Computed values

baddeleyite-type hafnium oxide, O–Zr complex (O$_{\mathrm{i}}$–Zr$_{\mathrm{Hf}}$), charge -2, atom: Zr with 8 O at 2.08 to 2.52 Å, part of the defect by r2SCAN ΔSCF (remark: such values missed their lab check, which had only other elements) → initial-state Zr 3d binding-energy shift with respect to the Zr_Hf defect with charge 0 -0.36 eV
o-Hf$_{0.5}$Zr$_{0.5}$O$_2$(100)/a-SiO$_2$ heterostructure, Zr atom (bonded to 6 O at 2.01 to 2.29 Å; 2.2 Å from the defect's centre; 3.7 Å into the orthorhombic Hf0.5Zr0.5O2 from the interface) at an O vacancy (charge +1; spin moment 1 μB; 3.0 Å into the orthorhombic Hf0.5Zr0.5O2 from the interface) in a stack by PBEsol ΔSCF on HSE06 geometries (remark: atoms' shifts narrowly missed their lab check; one small model of the interface; the alloy is an ordered stand-in) → initial-state part of the Zr 3d shift (relative to the mean line inside the orthorhombic Hf0.5Zr0.5O2 without the defect) -0.09 eV